According to DFT (r2SCAN), an Co atom inserted into amorphous SnO2 (defect charge +2, energetically preferred site of each cell, arithmetic mean over cells) (remark: this method missed its lab check; a learned potential made the glass) has a NN distance around Co of 1.93 angstrom. According to DFT (r2SCAN), an Co atom inserted into amorphous Na2Si2O5 (defect charge -1, energetically preferred site of each cell, arithmetic mean over cells) (remark: this method missed its lab check; a learned potential made the glass) has a NN distance around Co of 1.96 angstrom.